First-principles data

r2SCAN+rVV10 gives a zero-bias (short-circuit) wurtzite GaN(0001) capacitor with two RuO2-terminated SrRuO3(001) contacts (N = 8 cation layers, cubic (Pm-3m) perovskite SrRuO3 electrodes in-plane strained to the film, one domain) (remark: not checked against measurements) a mean out-of-plane polar cation-anion offset in the bulk of 0.64 Å.